| formula | system | theory | remark | result |
|---|---|---|---|---|
| amorphous SiO2 with a surface F coverage of 4.1 nm⁻² | etch step (*O)2SiF2 + HCl(g) → (*O)SiClF2 + *OH (HCl breaking the Si-O back bond), Si site with initial bond lengths Si-F 1.56, 1.58 Å and Si-O 1.60, 1.61 Å, breaking the 1.61 Å bond, 1.45 nm² cell | r²SCAN+rVV10 | one patch of a glass that a learned potential made; one site of one small amorphous model; the surface is metastable, as it has a lower form | length of the newly formed Si–Cl bond in the product 2.02 Å; length of the newly formed O–H bond in the product 0.96 Å |
| Si(100)(2×1)-Cl, one Cl atop each dimer atom | etch step (*Si)2(*SiCl)Si• + BCl3(g) → (*Si)2(*SiCl)SiCl + BCl2(g) (the dangling bond taking Cl from BCl3), simulation cell with a 1.18 nm² cross-section parallel to the surface | r²SCAN+rVV10 | - | length of the newly formed Si-Cl bond in the product 2.06 Å |